Calculated properties

| crystal | case | method | remark | shortest bond length Ge-Si [Å] | longest bond length Ge-Si [Å] | bond length Ge-Ge [Å] | bond length Ge-I (to the adsorbate) [Å] |
|---|---|---|---|---|---|---|---|
| Cl/Si0.5Ge0.5(100)-(2×1) with two Cl per dimer, one on each atom | surface Ge atom (bonded to 2 Si and Ge, and to I of the adsorbate; 2.1 Å below the adsorbate-free surface's top heavy atom) beside reacted SiH2I2 (split into ClH2ISi (with Cl from the slab, with no bond to the surface) and I (on Ge)), adsorbed at an areal density of 0.82/nm² | r2SCAN+rVV10 | one random arrangement of the alloy; other products may be lower | 2.41 | 2.46 | 2.44 | 2.52 |